{"compound": "low quartz SiO2(10-10) with 7.6 vicinal silanols per square nanometre", "system": "etch step (*O)3Si(OH) + H2O(g) → (*O)2Si(OH)2 + *OH (H2O breaking the Si-O back bond, with a neighbouring group of the surface as the proton's relay), 1.31 nm² surface cell", "method": "HSE06-D3(BJ)//r2SCAN+rVV10 with a ωB97M-V cluster correction", "remark": "not checked against measurements", "adsorption energy before reaction (negative if bound) [eV]": -0.63, "reaction energy (from the separated reactants to the product) [eV]": 1.42}
{"compound": "hydroxylated hexagonal La2O3(0001), with 10.0 OH per nm²", "system": "band of the O-H stretch of weakly hydrogen-bonded OH bonded to Hf and two La (one mode per cell) at the reacting site before the step O-H* + O-HfCl3* → (O)2HfCl2* + HCl (earlier: HfCl4 binds at O-H and loses Cl as HCl), 1.2 nm² cell", "method": "rev-vdW-DF2", "remark": "not checked against measurements; one of several forms of this termination", "infrared intensity (per cell, field normal to the surface) [km/mol]": 6.8}
{"compound": "diamond(111), with one H on each top C atom, after replacing 4.6 H per nm² by F", "system": "removal of one surface atom as CF(g), 0.88 nm² surface cell", "method": "r2SCAN+rVV10", "remark": "not checked against measurements; an upper bound", "removal energy (at the easiest site found, with any ligands taken from the surface) [eV]": 9.90}
{"compound": "reaction [CH3][N]1[SiH]2[N]([CH3])[C]12[CH3]* → cyclo[C(CH3)(NCH3)N(CH3)SiH]* on Ni/Si-terminated NiSi(010) (axes b < a < c)", "method": "harmonic transition-state theory on RPBE//rev-vdW-DF2", "remark": "it probably has a faster way to split; further bonds break past the saddle", "log10 of the backward rate constant in s⁻¹ (300 °C)": 13.1, "log10 of the reaction probability per collision from the gas (300 °C)": 0.0}
{"compound": "first transition state in the aqueous cleavage of the Si-O bond of SiF3-OGa(OH)2(H2O) (a cluster model of a silicate of Ga) by HF", "system": "3 further explicit waters, etchant at 1 mol/L, associative path; at this point: Si-F forms", "method": "B3LYP-D4/C-PCM", "Si-O distance (bond to the leaving group) [Å]": 1.567, "magnitude of the imaginary frequency [cm-1]": 87, "Si-F distance (forming bond) [Å]": 2.506, "angle between the forming bond and the bond to the leaving group [degrees]": 83}
{"compound": "Ni3Al", "space_group": "Pm-3m", "system": "P in an interstitial position, energetically preferred site, P with 6 neighboring Ni, referenced to P2 gas", "method": "r2SCAN+rVV10 on rescaled r2SCAN geometries", "remark": "not checked against measurements; run without spin, though r2SCAN would give the crystal moments", "solution energy (without zero-point energy) [eV]": -0.65, "solution energy (with zero-point energy from r2SCAN) [eV]": -0.58}
{"compound": "non-crystalline In-Zn oxide of metal composition In:Zn = 1:3", "system": "O atom (of a hydroxyl; neighbours Zn at 1.99 Å (which has 4 O), In at 2.35 Å (6 O), Zn at 2.42 Å (5 O); H at 0.968 Å; 0.97 Å from the defect) at interstitial H (charge -1; as a hydroxyl; nearest metals Zn at 2.4 Å, Zn at 2.7 Å, Zn at 2.7 Å, In at 2.8 Å and In at 2.9 Å)", "method": "DFT-r2SCAN", "remark": "such values missed their lab check; a learned potential made the glass; it may ionize in a larger cell; metals trap two of the electrons, and in HSE06 such forms are almost never as stable as charge +1; includes a lasting rearrangement of the glass", "quadrupole coupling C_Q of ¹⁷O [MHz]": -7.11, "field-gradient asymmetry η": 0.43}
{"compound": "ordered Hf0.5Zr0.5O2", "space_group": "Pc", "system": "W at the Hf position, polar orthorhombic phase, Hf and Zr in alternate (001) planes, charge -2, spin 1, about C1 symmetry, nucleus: W with 6 O at 2.07 to 2.28 Å and 1 Zr at 2.87 Å, part of the defect and with the most spin", "method": "DFT-HSE06", "remark": "transition-metal guests' couplings missed their lab check; this charge is never the stable one; much of the isotropic part may be the PAW potential's error; the PAW potential made test molecules' isotropic parts too large; the orbital term is left out, and may be large; the isotropic part lacks core polarization; in a test radical the isotropic part was over 25% off the all-electron value", "isotropic ¹⁸³W hyperfine coupling a [MHz]": -155}
{"compound": "aqueous cleavage of the Si-Si bond of SiF-Si across the dimer of a nine-atom cage cut from Si(100) and capped with H (a cluster model of silicon) by water", "system": "pure water, 3 explicit water molecules added, via the associative pathway", "method": "LC-ωPBE-D3(BJ)/SMD//B3LYP-D4", "remark": "this method missed its lab check", "Gibbs energy barrier at 25 °C (largest rise from the reactants or any minimum reached first) [kJ/mol]": 82.4, "log10 of the Eyring rate per bond in s⁻¹ (25 °C, in pure water)": -1.6}
{"compound": "cubic Y2O3", "space_group": "Ia-3", "system": "Ge on Y's site, charge 0, spin 1/2, on the Y site with 6 O at a mean 2.28 Å, about C3 symmetry, nucleus: O with 3 Y at 2.17 to 2.23 Å, 2.62 Å from the atom with the most spin, mean of 3 alike", "method": "DFT-HSE06", "remark": "this charge is never the stable one", "isotropic ¹⁷O hyperfine coupling a [MHz]": -38.3, "axial ¹⁷O hyperfine coupling b (A∥ = a + 2b) [MHz]": -8.50, "quadrupole coupling eQVzz/h of ¹⁷O [MHz]": -1.83, "field-gradient asymmetry η": 0.11, "net spin on the atom (in its Voronoi cell) [electrons]": 0.066, "net s spin on the atom (in its PAW sphere) [electrons]": 0.005}
{"compound": "reaction Co(Me-amd)2* → Co(CH3NC(CH3)NCH2)(Me-amd)* + H* on Co/Si-terminated CoSi2(110)", "system": "Me-amd: N,N'-dimethylacetamidinate", "method": "harmonic transition-state theory on RPBE//rev-vdW-DF2", "log10 of the forward rate constant in s⁻¹ (200 °C)": 3.1, "log10 of the forward rate constant in s⁻¹ (300 °C)": 4.8, "log10 of the forward rate constant in s⁻¹ (400 °C)": 6.1, "log10 of the backward rate constant in s⁻¹ (300 °C, per site at unit coverages)": 1.0, "log10 of the reaction probability per collision from the gas (300 °C)": -16.1}
{"compound": "B20 RuSi", "system": "Ag in an interstitial position", "method": "DFT-r2SCAN", "Bader charge of the Ag atom (defect charge -1) [e]": -1.19}
{"compound": "Al2O3/Si(001) interface with a nearby oxygen vacancy", "system": "bottom Si(001)/a-Al2O3 interface #2, 2.3 Å into the a-Al2O3, site bonded to 3 Al", "method": "DFT-HSE06", "remark": "one site in one model; this method missed its lab check", "isotropic Al-27 hyperfine coupling of the atom with the most spin (charge state +1) [MHz]": 1369.2}
{"compound": "amorphous mixed oxide of indium, gallium and zinc in the atomic proportions 5:1:6", "system": "Zn atom (bonded to 3 O; to 4 O without the defect; 3.60 Å from the defect) at interstitial H (charge -1; as a hydroxyl; nearest metals Zn at 2.3 Å, In at 2.5 Å, Ga at 2.8 Å, In at 3.0 Å and Zn at 3.2 Å)", "method": "HSE06 on r2SCAN geometries", "remark": "such values missed their lab check; a learned potential made the glass; it may ionize in a larger cell; metals trap two of the electrons, and in HSE06 such forms are almost never as stable as charge +1; includes a lasting rearrangement of the glass", "quadrupole coupling C_Q of ⁶⁷Zn [MHz]": 55.9}
{"compound": "amorphous HfO2 surface carrying 6.7 × 10¹⁴ OH/cm²", "system": "band of the bend of OH bonded to two Hf (the 3rd highest in wavenumber of 5 such; one mode per cell) at the reacting site before the step O-H* + MoO2Cl2 → O-MoO2Cl* + HCl, cell area 1.2 nm²", "method": "r2SCAN+rVV10", "remark": "not checked against measurements; one small patch, and a learned potential made the glass", "infrared intensity (per cell, field normal to the surface) [km/mol]": 2.2}
{"compound": "amorphous mixed oxide of indium, gallium and zinc in the atomic proportions 3:2:1", "system": "Ga atom (bonded to 4 O at 1.86 to 1.91 Å), no defects, quench #5", "method": "HSE06 on r2SCAN geometries", "remark": "such values missed their lab check; a learned potential made the glass", "quadrupole coupling C_Q of ⁷¹Ga [MHz]": 13.3}